Computed values

With r²SCAN, we obtain for a neutral Zr vacancy in La2ScZrAs4 in P2/m (32-atom cell, from the pure elements) an energy of formation of 4.79 eV.
With r²SCAN+SOC, we obtain for a neutral Hf$_{\mathrm{Pd}}$ center (site 1 of 4) in HfPd$_{9}$Sn$_{2}$ in P4/mmm (24-atom simulation cell, with respect to the elemental phases) (remark: doubtful: it includes the strain energy of another functional's geometry) an energy of formation of 1.98 eV.